1. orthorhombic In2AlN3 (space group Cmc21), neutral N monovacancy (V_N) (next to 2 Al), 24-atom cell, from the pure elements: PBE defect formation energy 2.76 eV
2. hexagonal BiCu (space group P63/mmc), neutral antisite Cu on the Bi sublattice (Cu_Bi), 32-atom cell: PBE density of states within about 0.4 eV of the Fermi level 0.416 states/eV per atom